Calculated properties

(10-3)-oriented B14As3P11 surface [C2, #5] / r2SCAN+rVV10 / IP: 5.68 eV